DFT results

We ran r2SCAN on an O atom (bonded to 2 In and 2 Zn; 2.60 Å from the defect) at an O vacancy holding two H (charge 0; as two H on metals; the missing O was bonded to 2 In and 2 Zn; nearest metals In at 2.0 Å, Zn at 2.1 Å, Zn at 2.2 Å, In at 2.9 Å and Ga at 3.1 Å) in amorphous In-Ga-Zn oxide (In:Ga:Zn = 1:1:4) (remark: such values missed their lab check; a learned potential made the glass; the sign means little, as η is near 1) and found that its electric quadrupole coupling constant C_Q of the O-17 nucleus is 2.54 MHz and its EFG asymmetry parameter η is 0.97.